First-principles data

According to PBEsol, a tin-on-cobalt substitution in Ca$_3$ScCoO$_6$ (R$\bar{3}$c) (1 in 4) has a lattice parameter a of 9.190 Å, a cell length c of 10.59 Å, an average of the 6 shortest interatomic distances from the doping site of 2.048 Å and a ΔV$_{atom}$/V$_{atom}$ of 3.841 %.
According to PBEsol, the (100) surface of Y2Ge5 (Pmmn) (9.7 Å film) has an E$_{surf}$ of 1.15 J/m2.
At the r²SCAN level, NiSbS (P2$_1$3) shows a lattice parameter a of 5.929 Å, a calculated density of 6.773 g cm⁻³, an average nearest-neighbor distance of 2.432 Å and a smallest interatomic separation of 2.380 Å. As measured, it has a = 5.91 Å (ullmannite, X-ray diffraction) and a density of 6.65 g/cm³ (ullmannite).
According to HSE06, a (100)-oriented surface of Mg$_3$ZnO$_4$ (P4/nmm) (7.5 Å film) has a calculated energy gap of 2.47 eV.
At the mTASK level, a (010)-oriented surface of Cs$_2$PdS$_2$ (Immm) (11.0 Å film) shows a valence band maximum below the vacuum level of 3.38 eV.
According to r²SCAN, Fe6Ga2B (P-62m) has an electronic DOS in a window of about ±0.4 eV centered on the Fermi energy of 0.487 states/eV per atom, a spin polarization near the Fermi level of -59.61 %, a largest on-site spin moment of 2.760 μB and an orbital contribution to the magnetic moment of the most magnetic element of 0.066 μB.
At the HSE06+D3(BJ) level, ZrSnS2Se2 (C2/m) shows a calculated max. energy gap near E$_F$ of 0.438 eV and a calculated highest occupied to lowest unoccupied eigenvalue gap of 0.438 eV.
At the HSE06 level, Ti$_3$Co$_2$Si$_3$ (Cmcm) shows a calculated energy gap of 0.00 eV.
At the HISS level, the (100) surface of Cs3Ag2Cl3Br2 (I4/mmm) (10.2 Å film) shows an E$_{vac}$ − E$_{CBM}$ of 2.18 eV.
According to HSE06, Zr$_3$TaAl$_2$C$_2$ (Cm) has an electronic DOS in a window of about ±0.4 eV centered on the Fermi energy of 0.276 states/eV per atom.
According to MS-B86bl, Hf2Zr5NbN8 (P2/m) has an electronic DOS in a window of about ±0.4 eV centered on the Fermi energy of 0.314 states/eV per atom.
According to PET-OMAD-S (machine-learned potential), a (110)-oriented surface of TiAgCuAl (P4mm) (6.0 Å film) has an E$_{surf}$ of 1.65 J/m2.
According to BEEF-vdW, a sulfur-on-oxygen substitution (next to 2 Fe and 2 Ti) in FeTi$_2$O$_5$ (P$\bar{1}$) (1 in 20) has a calculated max. energy gap near E$_F$ of 0.408 eV and a calculated highest occupied to lowest unoccupied eigenvalue gap of 0.202 eV.
According to PBEsol, a neutral tantalum-on-niobium antisite defect in TaNbAs$_2$ (Imm2) (under -2.4% of biaxial strain in the (001) plane ({001} on the underlying tetragonal axes), 36-atom cell) has a mean radial shift ⟨Δr⟩ of the defect's first neighbours (negative if inward) of 0.001 Å and a largest displacement of a host atom of 0.006 Å.
According to r²SCAN, a freestanding sheet of TaPtS$_2$Se$_2$ (Cm) (4 layers) (remark: doubtful) has a work function φ of 4.81 eV.
According to mBEEF, Li$_2$PtBr$_6$ (P$\bar{3}$1m) has a hole effective mass (harmonic mean over directions) of 1.880 m_0.